Crystal & System & Functional & Remark & F 1s binding energy minus that of F bonded to W in gaseous WF$_6$ [eV] \\
\hline
(101) surface of α-cristobalite SiO$_2$ with a single-silanol density of 4.9 nm⁻² & F atom (in F4H3N2W; bonded to W) of the adsorbed product of the step O-WF5* + N2H4 → O-WF4(NHNH2)* + HF (earlier: WF6 binds at O-H and loses F as HF), surface coverage 0.61 nm⁻² & HSE06 ΔSCF on r2SCAN+rVV10 geometries & not checked against measurements; the product may have lower forms; less sure, as electrons probably drifted into a level that the hole pulls down & -2.23 \\